First-principles data

trigonal CaCd<sub>2</sub>As<sub>2</sub> (space group #164) by DD-RSH-CAM with spin-orbit coupling => computed difference between the lowest direct and fundamental band gaps (E<sub>dir</sub> − E<sub>g</sub>) in DD-RSH-CAM 0.00 eV